Calculated properties

Bi12CaRu4 (space group Im-3) by DFT-r2SCAN => mean energy of a set of vacancies 1.58 eV
CaNi2Al (space group Pmma) by DFT-r2SCAN => mean energy of a set of vacancies 1.27 eV
Al20UV2 (space group Fd-3m) by DFT-r2SCAN => mean energy of a set of vacancies 0.77 eV
Ni2Si3 (space group Pnma) by DFT-r2SCAN => mean energy of a set of vacancies 1.37 eV
BiTi (space group P4/nmm) by r2SCAN+rVV10 => mean energy of a set of vacancies 1.66 eV
MoPd2 (space group Immm) by DFT-r2SCAN => mean energy of a set of vacancies 1.94 eV
Co2Dy2Mg (space group Immm) by DFT-r2SCAN => mean energy of a set of vacancies 1.81 eV
Cu2Sb2Sr (space group P4/nmm) by DFT-r2SCAN => mean energy of a set of vacancies 0.44 eV
Bi2Sr (space group Cmcm) by r2SCAN+rVV10 => mean energy of a set of vacancies 0.74 eV
Ir3Ni5 (space group Cmmm) by DFT-r2SCAN => mean energy of a set of vacancies 1.45 eV
GaLi4Pd3 (space group R-3m) by DFT-r2SCAN => mean energy of a set of vacancies 0.41 eV
MnGa2 (space group P-1) by DFT-r2SCAN => mean energy of a set of vacancies 0.82 eV